At the rev-vdW-DF2 level, CO₂(ads) on C-precovered Mo(110) with an C areal density of 5.3 × 10^14 cm⁻² (surface cell area 1.12 nm²) (remark: the surface itself rearranges; the layer has a lower arrangement that the search missed) shows a shortest bond from adsorbate O to surface Mo of 2.02 Å, a shortest bond from adsorbate C to surface Mo of 2.16 Å and a longest O-C bond length within the adsorbate of 1.36 Å.

According to rev-vdW-DF2, CF₃COOH on clean β-Mo₂N(001) (adsorbed as the whole molecule, 0.69 per square nanometre) (remark: the surface is metastable, as it has a lower form) has a shortest bond from adsorbate O to surface Mo of 2.04 Å.